r2SCAN meta-GGA predicts that Ce3HfO8 (space group #221) (remark: doubtful: the cell and its end members may not have kept one structure) has an E_mix (ref. CeO2 and HfO2, both Fm-3m) of 47.58 meV/atom.

PET-OMat-S (machine-learned potential) predicts that HfZrNbN3 (space group #107) has an enthalpy of formation of -1.55 eV per atom.

DFT (PBEsol) gives cubic boron monoarsenide (110) (space group #216) (thickness t = 5.1 Å) (remark: doubtful: it includes the strain energy of another functional's geometry) a surface energy per unit area of 1.69 J/m².

DFT (PBE) gives Au on the Zn site in ZnTlGaO4 (space group #160) (1 out of 4) (remark: doubtful) a net spin magnetic moment per cell of 0.408 Bohr magnetons and a highest spin moment of any atom of 0.183 Bohr magnetons.

PET-OMAD-S (machine-learned potential) predicts that the (11-20) surface of δ-WN (space group P-6m2) (10.0 Å film) has a surface energy per unit area of 1.88 J/m².

PET-OMat-S (machine-learned potential) predicts that Al4Sb2AsP (space group P-42m) has a mean atomic volume of 26.0 Å3/atom.

r2SCAN meta-GGA gives PtAuSn8 (010) (space group #21) (thickness t = 17.6 Å) (remark: doubtful) an electronic density of states near the Fermi level (within about 0.2 eV) of 0.435 states/eV per atom.

DFT (PBEsol) predicts that Li2Mg (100) (space group #63) (thickness t = 12.2 Å) has an electronic density of states near the Fermi level (within about 0.2 eV) of 0.624 states/eV per atom.